DFT results

GGA-PBEsol gives MgC2 in P42/mnm a volume of 12.6 Å³/atom. GGA-PBEsol gives rhombohedral perovskite AlBiO$_3$ a volume of 11.0 Å³/atom. PET-OMAD-S (machine-learned potential) gives tetragonal InNb$_5$ in P4/mmm a volume of 18.2 Å³/atom. r²SCAN predicts that Ba2LuWO6 in Fm-3m has a volume of 14.4 Å³/atom.